First-principles data

Compound  System  Functional  Remark  Shortest B-Ni distance from the solute [angstrom]  Shortest B-Si distance from the solute [angstrom]  Shortest B-Ta distance from the solute [angstrom]  net atomic charge of the B solute (Bader) [e]  Voronoi atomic volume of segregated B [Å3]
B substituting for Si at the coincidence interface of Si-terminated NiSi2(111) with Ta-terminated WC-type TaN(0001)  most stable site, one solute atom per 0.88 nm², matched at 7:12 surface cells, rotated by 10.9°, TaN strained by -1% and -1%  r²SCAN  an idealized interface, with no sites tried inside the TaN  2.11  2.15  2.33  -0.90  12.3